Compound	Symmetry	Case	Method	Result	measured
Ga2Na3O12V3	No. 15	-	r2SCAN+U	ΔEf -2.3 eV/atom	-
zinc-blende GaN	-	-	r²SCAN	K0 197 GPa	GaN (hexagonal): bulk modulus 210 GPa (derived from measured elastic constants, Brillouin scattering)
BaCu14O8	No. 22	temperature: 300	Boltzmann equation in r2SCAN+U	mean phonon thermal conductivity κph at 300 K calculated using r2SCAN with a Hubbard U correction 1.07 W/mK; lowest directional κL at 300 K (r2SCAN+U, phonon BTE) 0.78 W/mK; r2SCAN+U Boltzmann-transport phonon thermal conductivity anisotropy factor (highest/lowest direction) at T = 300 K 1.83; mean phonon Γ/ω at 300 K (r2SCAN+U BTE) 3.44 %; relative contribution of phonon coherences to the lattice thermal conductivity at 300 K (BTE, r2SCAN+U) 32.02 %	-
Zr5Ni4P4	I4/m	-	r2SCAN with the coupling to phonons	Sommerfeld coefficient γ (r2SCAN, SOC-corrected where applicable) 27.45 mJ/(mol K²)	-
MgO6Sr2Te	No. 166	-	G0W0 with spin-orbit coupling	calculated E_gap 6.0 eV	-
CdGa36P36S	No. 146	treated as non-magnetic	r2SCANh	V/N 20 Å³ per atom	-
IrMnSn	No. 63	-	r²SCAN	maximum on-site magnetic moment 3.97 Bohr magnetons; saturation magnetization 0.00 T; abs((N_↑ − N_↓)/(N_↑ + N_↓)) at EF 0.00 %; magnetic energy difference ΔE = E_other − EFM (lowest-energy other order) -65 meV per magnetic atom	-
CHf2O2	No. 164	-	r²SCAN	rigidity modulus 124 GPa; Young's modulus (Y) 319 GPa	-